DFT results

calcium(111) bonded to strontium fluoride (111) / r2SCAN+rVV10 (remark: this method failed a lab check: a work of adhesion's change between two substrates) / interfacial cleavage energy 0.640 J/m² / work of adhesion (capped at twice the metal surface energy) 0.642 J/m² / Young contact angle θ$_{Y}$ 81.9 degrees
Pnma nickel monosilicide (001) on I$\bar{4}$2d copper gallium telluride (110) / r2SCAN+rVV10 (remark: this method failed a lab check: work of separation) / work of separation (WoS) 1.20 J/m²
Pbcn Mo2C(101) on I4/mmm MoSi2(101) / r2SCAN+rVV10 / work of separation (WoS) 4.06 J/m² / minimum interfacial distance 2.02 Å / contact potential difference V$_{CPD}$ -1.08 eV
P4/mmm titanium aluminide (001) on Fm$\bar{3}$m lead selenide (100) / r2SCAN+rVV10 (remark: this method failed a lab check: work of separation) / work of separation (WoS) 2.86 J/m²
Pa$\bar{3}$ palladium diantimonide (111) on R$\bar{3}$m boron suboxide (0001) / r2SCAN+rVV10 (remark: this method failed a lab check: work of separation) / work of separation (WoS) 2.83 J/m²
P6$_{3}$/mmc sodium arsenide (10$\bar{1}$1) on Fm$\bar{3}$m rubidium bromide (100) / r2SCAN+rVV10 / work of separation (WoS) 0.318 J/m² / minimum interfacial distance 2.92 Å / interface dipole barrier 0.525 eV
Fm-3m NdSb(100) on I222 Ag2BaSnSe4(001) / r2SCAN+rVV10 (remark: this method failed a lab check: work of separation) / work of separation (WoS) 0.657 J/m²
R$\bar{3}$m RbLaO$_{2}$(10$\bar{1}$1) on Pnnm calcium bromide (100), lattice match 3 / r2SCAN+rVV10 / work of separation (WoS) 0.657 J/m² / minimum interfacial distance 2.10 Å / interface dipole barrier -2.76 eV